{"formula": "antiparallel bilayer of WS2 midway between AbA BaB and AbA CbC stacking", "case": "sites lettered from the bottom, anions in capitals", "xc": "RPA@PBEsol on r²SCAN+rVV10 geometries", "remark": "not checked against measurements; sensitive to the layer spacing, which this method didn't relax", "energy relative to AbA BaB stacking [meV per unit cell]": 18.95}